| Formula | System | Method | CBM depth below vacuum [eV] |
|---|---|---|---|
| alpha-magnesium sesquicarbide(001) surface | 5.6 Å film | hybrid DFT (HSE06) | 2.35 |